DFT results

HSE06 on r2SCAN geometries run on InGaZnO4 (amorphous, quench rate = 270 K/ps), O atom (bonded to 1 In, 1 Ga and 1 Zn; 3.24 Å from the defect) at interstitial H (charge -1; as H on metal; nearest metals Zn at 1.7 Å, In at 2.0 Å, Zn at 2.1 Å, Ga at 2.7 Å and Ga at 3.4 Å) (remark: such values missed their lab check; a learned potential made the glass; usually not the lowest form at this charge) finished: ¹⁷O quadrupole coupling C_Q (eQV_zz/h) = 5.08 MHz